Computed values

| compound | symmetry | method | remark | formation energy from the elements [eV per atom] |
|---|---|---|---|---|
| LaVMnP$_2$ | I$\bar{4}$m2 | rVV10 | doubtful | -0.90 |
| MnCo$_2$In$_3$ | P4/mmm | DFT-PBEsol | - | 0.15 |
| V2Re2STe7 | P3m1 | r²SCAN+rVV10 | - | -0.20 |
| CaLa$_2$Nb$_2$O$_9$ | I4/mmm | rMS-RPBEl | doubtful: it includes the strain energy of another functional's geometry | -2.92 |